Task: estimate the RPBE//r²SCAN+rVV10 result for the etch step (*N)3SiF + CF4(g) → (*N)2SiF2 + *N(CF3) (CF4 breaking the Si-N back bond) on a-Si3N4 slab carrying 4.3 F and 4.3 NH per nm² of surface (central Si with r(Si–F) = 1.58 Å and r(Si–N) = 1.73, 1.77, 1.80 Å before reaction, scissile bond 1.73 Å, A_cell = 1.16 nm²) (remark: r2SCAN+rVV10 missed its lab check on barriers; a lower path may exist; a structure isn't fully relaxed; its edge-sharing tetrahedra may be unusually reactive; one patch of a glass that a learned potential made; one site of one small amorphous model; the surface is metastable, as it has a lower form).
Answer: energy barrier from the adsorbed reactants to the transition state 3.90 eV, TS energy relative to isolated reactants 4.03 eV, Ea,rev 2.33 eV and overall reaction barrier, taken as the greatest climb from any state to one after it 4.03 eV

Q: What does rev-vdW-DF2//r²SCAN+rVV10 give for the reaction O-H* + Cu(dmap)2 → O-Cu(dmap)* + Hdmap (first ligand exchange; dmap = 1-dimethylamino-2-propoxo) on OH-terminated α-Al2O3(0001) with a bridging-OH coverage of 15.3 per nm² (surface supercell of 1.37 nm²) (remark: r2SCAN+rVV10 missed its lab check on barriers; a higher saddle may lie on the way)?
A: The activation barrier from the adsorbed state is 1.02 eV, the ETS relative to separated reactants is -0.43 eV, the Ea,rev (from adsorbed products) is 0.07 eV and the overall activation energy, largest rise from any state to a later one, with desorption included is 1.72 eV.

Q: What does HSE06-D3(BJ)//r²SCAN+rVV10 give for the reaction Ti(NMe2)4 → Ti(NMe2)3* + NMe2* (dissociative adsorption) on bare Si(100) with asymmetric dimers in a p(2×2) arrangement (surface supercell of 1.18 nm²) (remark: r2SCAN+rVV10 missed its lab check on barriers; a lower path may exist; crowded by its periodic images)?
A: The activation barrier from the adsorbed state is 0.22 eV.

Q: What does r²SCAN+rVV10 give for the reaction Si-O + CH3OH → Si-OCH3 + H-O of one molecule with one Si-O bond in amorphous HfSiO4 (at one 1.6 Å bond picked for a low transition state, with the attacked Si bonded to 4 O, and the leaving O to 1 Si and 1 Hf at an angle of 151° to the bond) (remark: barely checked against measurements; a learned potential made the glass; other bonds change too; probably about 0.2 eV too low, to judge by coupled cluster on molecules; the search is unsure in glasses with a metal; includes the molecule's move from another atom, where it may react more easily; the attacked bond doesn't fully break)?
A: The E_act with respect to the molecule's most favorable state next to the bond is 1.41 eV.

Q: What does RPBE//r²SCAN+rVV10 give for the etch step *TiBr + *Br → TiBr2(g) (the Ti is an adatom, and takes Br from the terrace) on Ti(0001) whose terrace holds 0.8 Br atoms per nm² (cell area 1.19 nm²) (remark: not checked against measurements; a higher saddle may lie on the way; a lower path may exist; its electronic state is in doubt; other bonds change too; r2SCAN+rVV10's magnetism here may be an artefact)?
A: The reaction barrier is 0.11 eV and the reverse activation barrier relative to the adsorbed products is 0.09 eV.

Task: estimate the rev-vdW-DF2//r²SCAN+rVV10 result for the reaction O-Ti(C5H5)(NMe2)2* + NH3 → O-Ti(C5H5)(NH2)(NMe2)* + HNMe2 (co-reactant's ligand exchange; following O-H* + TiCp(NMe2)3 → O-Ti(C5H5)(NMe2)2* + HNMe2; the grafted Ti is bonded to one O of the surface) on α-cristobalite SiO2(101) at a hydroxyl coverage of 4.9 nm⁻² (one OH per silanol Si) (simulation cell of area 1.63 nm²) (remark: r2SCAN+rVV10 missed its lab check on barriers; a higher saddle may lie on the way).
Answer: Ea (from the adsorbed state) 0.93 eV, TS energy relative to isolated reactants 0.21 eV, reverse barrier, transition-state energy minus that of an intermediate 0.34 eV and overall activation energy (maximum energy increase from any state to any later state, including desorption) 0.96 eV

Task: estimate the PBE0-D3(BJ) on r²SCAN+rVV10 geometries result for the reaction Zn-O + H2 → Zn-H + H-O of one molecule with one Zn-O bond in Zn2SiO4 glass (at the bond with the most stable TS found) (remark: barely checked against measurements; a learned potential made the glass; probably about 0.2 eV too low, to judge by coupled cluster on molecules; the search is unsure in glasses with a metal; reducing the cations instead may be far more favourable; the attacked bond doesn't fully break; a higher saddle may lie on the way).
Answer: E_act with respect to the molecule's most favorable state next to the bond 0.29 eV

Q: What does r²SCAN+rVV10 give for the reaction H2O(g) + C2H5* → OH* + C2H6(g) (exchange with a surface group; the molecule's H atom bonds to the surface group's C atom, and the rest of the molecule stays on the surface) at a surface Ga atom on H-terminated GaN(0001) apart from the reaction site (3/4 ML H, with an H-terminated Ga neighbour, 1.05 nm² supercell) (remark: not checked against measurements)?
A: The activation barrier from the adsorbed state is 0.94 eV, the ETS relative to separated reactants is -0.46 eV and the Ea,rev (from adsorbed products) is 0.60 eV.

Task: estimate the RPBE//r²SCAN+rVV10 result for the reaction NH3 → NH2* + H* (dissociative adsorption) on clean (100) surface of MgO (surface supercell of 1.41 nm²) (remark: r2SCAN+rVV10 missed its lab check on barriers; the products lie above the transition state; the saddle covers only part of the step; the saddle may be that of another motion).
Answer: Ea (relative to the path's starting point) -0.01 eV and ETS relative to separated reactants 0.05 eV

Task: estimate the r²SCAN+rVV10 result for the etch step F(g) → F (on its neighbour Si), with none of the surface's bonds parted, though Ge-Si is stretched to 3.0 Å (the first reaction of F• near the Ge-Si back bond of (*Si)2(*SiF)GeF) on Si0.5Ge0.5(100)-(2×1), with one F on each dimer atom (near the site: one Si atom starts bonded to Si at 2.35, Ge at 2.39, Ge at 2.40, Ge at 2.40 Å, 1.22 nm² cell) (remark: this method missed its lab check on barriers; another bond may react more easily; no saddle was found; one random arrangement of the alloy; semilocal DFT tends to lower or remove radicals' barriers).
Answer: activation barrier from the start of the path 0.00 eV

Task: estimate the rev-vdW-DF2//r²SCAN+rVV10 result for the reaction O-La(iPrCp)2* + H2O → O-La(iPrCp)(OH)* + iPrCpH (co-reactant's ligand exchange; following O-H* + La(iPrCp)3 → O-La(iPrCp)2* + iPrCpH; the grafted La is bonded to one O and two OH of the surface) on hydroxylated hexagonal La2O3(0001) surface with 10.0 OH/nm² (surface supercell of 1.20 nm²) (remark: r2SCAN+rVV10 missed its lab check on barriers; the barrier may be largely the molecule's release from another site).
Answer: activation barrier from the adsorbed state 0.65 eV, ETS relative to separated reactants -0.04 eV and Ea,rev (from adsorbed products) 0.15 eV

Q: What does r²SCAN+rVV10 give for the reaction O-H* + Cu(hfac)(vtms) → O-Cu(vtms)* + Hhfac (first ligand exchange; vtms = vinyltrimethylsilane) on hydroxylated monoclinic HfO2(-111) with 2.3×10¹⁴ cm⁻² terminal and 2.3×10¹⁴ cm⁻² bridging OH groups (surface supercell of 1.31 nm²) (remark: this method missed its lab check on barriers; a higher saddle may lie on the way; a lower path may exist; other bonds change too)?
A: The activation barrier from the adsorbed state is 1.99 eV.

Task: estimate the r²SCAN+rVV10 result for the etch step (*Ge)(*GeH)2GeH + HBr(g) → (*GeH)2GeHBr + *GeH (HBr breaking the Ge-Ge back bond) on Ge(110) surface with each topmost Ge atom bonded to one H atom (in-plane cell area of 1.36 nm²) (remark: this method missed its lab check on barriers).
Answer: energy barrier from the adsorbed reactants to the transition state 1.93 eV, TS energy relative to isolated reactants 1.78 eV, Ea,rev 1.99 eV and overall reaction barrier, taken as the greatest climb from any state to one after it 1.93 eV

Q: What does RPBE//r²SCAN+rVV10 give for the etch step CF3I(g) → CF3 (on 1 S) + I (on 1 Zn) (CF3I breaking its C-I bond) on clean zb ZnS(110) slab (cell area 1.22 nm²) (remark: not checked against measurements)?
A: The intrinsic activation energy (relative to the adsorbed reactant) is 1.87 eV, the transition state energy with respect to the separated reactants is 1.98 eV, the reverse reaction barrier is 1.98 eV and the overall activation barrier (maximum energy increase from any state to a subsequent one) is 1.98 eV.

Task: estimate the rev-vdW-DF2 on r²SCAN+rVV10 geometries result for the reaction Si-H + HBr → Si-Br + H2 of one molecule with one Si-H bond in hydrogenated amorphous silicon carbonitride (SiCN:H) with 21% H (modelled as Si46N32C26H28) (at the bond with the lowest transition state found) (remark: barely checked against measurements; the glass is a bond-switching model; this glass's gap and easiest reactions may be those of defects; probably about 0.2 eV too low, to judge by coupled cluster on molecules; the molecule may have easier ways to react).
Answer: E_act with respect to the molecule's most favorable state next to the bond 0.44 eV

Task: estimate the r²SCAN+rVV10 result for the etch step CH2F2(g) → CH2F (on 1 P) + F (on 1 Ga) (CH2F2 breaking its C-F bond) on adsorbate-free GaP(110) (cell area 1.25 nm²) (remark: not checked against measurements).
Answer: intrinsic activation energy (relative to the adsorbed reactant) 0.83 eV, transition state energy with respect to the separated reactants 0.42 eV, reverse reaction barrier 1.75 eV and overall activation barrier (maximum energy increase from any state to a subsequent one) 0.83 eV